Computed values

| Crystal | System | Theory | new Ga-As bond length in the product [Å] | new C-Ga bond length in the product [Å] |
|---|---|---|---|---|
| clean GaAs(001)-c(4×4)α surface | reaction Ga(C2H5)3(g) → Ga(C2H5)2* + C2H5* (dissociative adsorption; Ga(C2H5)2 goes to the As atom and C2H5 to the Ga atom) at the two atoms of one dimer (bare Ga and bare As), dimer at the centre of its block, simulation cell of 1.28 nm² | r2SCAN+rVV10 | 2.48 | 1.97 |